Computed values

Compound  System  Method  Remark  Result
•Si≡C3 defect near the Al2O3/4H-SiC(0001) interface  0.9 Å into the 4H-SiC from interface 1, the Si face, (0001), of 4H-SiC against Al2O3, total charge +1, reaction: Si-H + H on an anion → bare Si + H2  DFT-r2SCAN  one path at one site in one model; the H2 is bound to the site; the same calculation in HSE06 missed its lab check  energy of the initial state relative to the neutral dangling bond alone, H2 in the gas and a hole at the valence edge of 4H-SiC -2.18 eV
a Si dangling bond (backed by three C) near the interface of SiO2 on the polar faces of 4H-SiC  0.8 Å into the 4H-SiC from interface 1, the Si face, (0001), of 4H-SiC against SiO2, total charge +1, reaction: Si-H + H in a bond of the channel → bare Si + H2  DFT-HSE06  one path at one site in one model; the H2 is bound to the site; an end point may not be fully relaxed; this method missed its lab check  energy of the initial state relative to the neutral dangling bond alone, H2 in the gas and a hole at the valence edge of 4H-SiC -1.01 eV; energy of the transition state relative to the neutral dangling bond alone, H2 in the gas and a hole at the valence edge of 4H-SiC -0.49 eV; energy of the final state relative to the neutral dangling bond alone, H2 in the gas and a hole at the valence edge of 4H-SiC -1.41 eV